{"compound": "YCuOS", "space_group": "R-3m", "method": "r²SCAN50", "theoretical band gap [eV]": 5.55}
{"compound": "cubic ReMo2Mn", "space_group": "F-43m", "method": "MS2", "remark": "not the ground state", "theoretical band gap [eV]": 0.00}
{"compound": "tetragonal SiS2", "system": "uniaxial strain ε = -0.5% along [100]", "method": "MN12-SX", "theoretical band gap [eV]": 4.12}
{"compound": "monoclinic ordered Ba0.5Sr0.5LaZn2Si2", "space_group": "C2/m", "method": "HSE06 hybrid DFT", "theoretical band gap [eV]": 0.00}
{"compound": "trigonal ordered Sc0.5Al0.5N", "space_group": "P3m1", "system": "at 10 GPa", "method": "PBE0", "theoretical band gap [eV]": 3.72}
{"compound": "BaTeWO6", "space_group": "P3", "method": "DFT (PBEsol)", "theoretical band gap [eV]": 3.02}
{"compound": "hexagonal Li5Pd", "space_group": "P-62m", "method": "optB88-vdW", "theoretical band gap [eV]": 0.00}
{"compound": "tetragonal PtAgCu", "space_group": "I4mm", "method": "HSE06 hybrid DFT", "theoretical band gap [eV]": 0.00}
{"compound": "tetragonal AlPS4", "space_group": "I-4", "system": "biaxially strained by +1% in the (001) plane", "method": "B1WC", "theoretical band gap [eV]": 3.54}
{"compound": "cubic Rb2LiAlF6", "space_group": "Fm-3m", "method": "HSE06 hybrid DFT", "theoretical band gap [eV]": 9.95}
{"compound": "Cr3Si-type Nb3Si", "system": "biaxially strained by +2% in the (001) plane", "method": "DFT (PBEsol)", "theoretical band gap [eV]": 0.00, "experiment": "unstrained Nb3Si (A15, Pm-3n): band gap = 0 eV (a metal, no gap)"}
{"compound": "cubic AgTeF6", "space_group": "Fm-3m", "method": "MS-B86bl", "theoretical band gap [eV]": 0.00}